Compound & System & Functional & Remark & Segregation energy from a substitutional site in bulk TiSi2 (negative if bound) (most stable site) [eV] \\
\hline
Ru_Si at the coincidence-site interface between C54 TiSi$_2$(001) and 3C-SiC(111) terminated by Si & area per solute 0.59 nm², commensurate at 3:7 surface cells, twist angle of 10.7°, in-plane strains of 1.6% and 1% in SiC, lattice axes labelled a < b < c & DFT-r2SCAN & not checked against measurements; an idealized interface, with no sites tried inside the SiC & -3.40 \\
Ru-for-Si substitutional defect at the coincidence heterointerface between C54 TiSi$_2$(001) and two stacked graphene sheets & solute density 1 per 0.59 nm², commensurate at 1:4 surface cells, rotated through 0.1°, graphene lattice strained by -2.8% and -3.4%, axes labelled so a < b < c & rev-vdW-DF2 & not checked against measurements; an idealized interface, with no sites tried inside the graphene & -2.31 \\